Computed values

Task: estimate the DFT (PBEsol) result for tetragonal CoP2O6 (P42/mnm).
Answer: magnetic moment 0.33 μ_B/atom

Q: What does r2SCAN+D3(BJ)-ATM give for trigonal WReS3Se (P3m1) (remark: doubtful: it includes the strain energy of another functional's geometry)?
A: The E_form is -0.61 eV per atom.

Q: What does AM05 give for rhombohedral BePbSSe (R3m) (remark: doubtful: it relaxed to a cell whose proportions differ from the given one's by over 8%)?
A: The CBM effective mass is 0.46 mₑ.

Q: What does DFT (PBE) give for θ-TaN (remark: without LO-TO splitting)?
A: The top zone-centre optical mode is 533 cm-1.